DFT results

When Co₃NiPt₅ (space group No. 107) is calculated with r2SCAN, the magnetization M is 1.0 μB per atom.
We ran optB86b-vdW on Cu₃Te₄Cl₄ (space group No. 70) (remark: the magnetic order is undecided) and found that its magnetization M is 0.1 μB per atom.
We ran r2SCAN on GdGaO₂ (space group No. 59) and found that its magnetization M is 0.0 μB per atom.
When AuCr₂SbO₄ (space group No. 146) is calculated with r2SCAN+U+rVV10, the magnetization M is 0.0 μB per atom.
When NiPd₃Cu₂ (space group No. 164) is calculated with r2SCAN (remark: the magnetic order is undecided), the magnetization M is 0.3 μB per atom.
When Th₂TcMn₃ (space group No. 166) is calculated with r2SCAN, the magnetization M is 0.6 μB per atom.
We ran r2SCAN on MnTe₂ (space group No. 164) and found that its magnetization M is 1.0 μB per atom.
When Yb₂MoN₄ (space group No. 18) is calculated with r2SCAN, the magnetization M is 0.0 μB per atom.
We ran PBEsol on Ti3VMn2C (space group Fd-3m) and found that its magnetization M is 0.0 μB per atom.
When Y₂Sc₂ZrP₃ (space group No. 14) is calculated with r2SCAN+rVV10 (remark: the magnetic order is undecided), the magnetization M is 0.1 μB per atom.
When LaFe₂Ge₂ (space group No. 139) is calculated with PBEsol, the magnetization M is 0.0 μB per atom.
When V₈GaC₄ (space group No. 12) is calculated with r2SCAN, the magnetization M is 0.0 μB per atom.
We ran r2SCAN on ZnPtS₂ (space group No. 131) and found that its magnetization M is 0.0 μB per atom.
We ran r2SCAN on K₃Ta₂TcO₈F (space group No. 65) and found that its magnetization M is 0.0 μB per atom.
We ran r2SCAN on Cs₃Ag₃Bi₂ (space group No. 217) and found that its magnetization M is 0.0 μB per atom.
We ran r2SCAN+rVV10 on Bi₃O₄ (space group No. 1) and found that its magnetization M is 0.0 μB per atom.